DFT results

With HSE06, we obtain for tetragonal InAl2PAs2 [I-4m2] (P = 2 GPa) a computed band-gap energy of 2.00 eV.
With HSE06, we obtain for Cd2Zn3S4Se [I-4m2] (on the lattice of Mg2Zn3S4Se) a computed band-gap energy of 2.45 eV.
Calculations on hexagonal SnMgSe2 [P63mc] with HSE06 yield a computed band-gap energy of 1.47 eV.
Calculations on ZrZnIn2 [P4/mmm] with HSE06 yield a computed band-gap energy of 0.00 eV.